{"compound": "fluorite-type PtSn2", "system": "Pb atom occupying a Sn lattice site (Pb(Sn)), 1 out of 16", "method": "PET-OMAD-S (machine-learned potential)", "ΔE_sub [eV]": 0.5}
{"compound": "chalcopyrite ZnSnAs2", "space_group": "I-42d", "system": "Co substituting for Zn, 1 in 10", "method": "r2SCAN+rVV10", "remark": "doubtful: it includes the strain energy of another functional's geometry", "ΔE_sub [eV]": 0.9}
{"compound": "ordered ZnSn0.5Si0.5N2", "space_group": "Pmn21, orthorhombic", "system": "Ge atom occupying a Si lattice site (Ge(Si)), 1 out of 4", "method": "optB86b-vdW", "remark": "doubtful: it includes the strain energy of another functional's geometry", "ΔE_sub [eV]": 2.6}
{"compound": "Zr2TaMoC4", "space_group": "P1, triclinic", "system": "Sc atom occupying a Ta lattice site (Sc(Ta)), 1 out of 4", "method": "r2SCAN meta-GGA", "ΔE_sub [eV]": -0.5}
{"compound": "PdAuAg6", "space_group": "P-6m2, hexagonal", "system": "Zn atom occupying an Au lattice site (Zn(Au)), 1 out of 6", "method": "r2SCAN+SOC", "ΔE_sub [eV]": 0.1}
{"compound": "MgHf4InC2", "space_group": "P-6m2, hexagonal", "system": "Hg atom occupying an In lattice site (Hg(In)), 1 out of 4", "method": "r2SCAN+SOC", "remark": "doubtful: it includes the strain energy of another functional's geometry", "ΔE_sub [eV]": 0.3}
{"compound": "kaliochalcite (KH3Cu2S2O10)", "system": "Au atom occupying a Cu lattice site (Au(Cu)), 1 out of 4", "method": "GGA-PBEsol", "ΔE_sub [eV]": 1.8}
{"compound": "pyrite PtN2", "system": "vanadium atom occupying a Pt lattice site, 1 out of 8", "method": "r2SCAN-L", "ΔE_sub [eV]": -1.3}